GeNZr2 [P63/mmc] was studied in PBEsol, where its density equals 7.22 g/cm³, its energy above competing phases equals 96 meV/atom and its states at Fermi level equals 0.40 per eV per atom.
CoPt3Si4 [P21/m] (spin polarisation off) was studied in r2SCAN, where its density equals 11.11 g/cm³, its cohesive energy equals 5.69 eV/atom and its states at Fermi level equals 0.259 per eV per atom.
AgAsBa [P63/mmc] was studied in r2SCAN, where its density equals 6.33 g/cm³ and its energy above competing phases equals -77 meV/atom.
Within r²SCAN+rVV10, MgRh2Sb [Fm-3m] is found to have a density of 9.40 g/cm³, a cohesive energy of 4.61 eV/atom and a states at Fermi level of 0.543 per eV per atom.
Within r²SCAN+U, BaSr7Mn2Ti6O24 [Amm2] is found to have a density of 5.38 g/cm³ and an energy above competing phases of 15 meV/atom.
Sc2Ti2N3 [C2/m] was studied in PBEsol, where its density equals 4.65 g/cm³, its energy above competing phases equals 88 meV/atom and its states at Fermi level equals 0.63 per eV per atom.
Within r2SCAN, BiCa2CrO6 [Cmc21] is found to have a density of 5.00 g/cm³, an energy above competing phases of -21 meV/atom and a cohesive energy of 5.13 eV/atom.
C4Zr5 [R-3m] was studied in PBEsol, where its density equals 6.57 g/cm³, its energy above competing phases equals 52 meV/atom and its states at Fermi level equals 0.45 per eV per atom.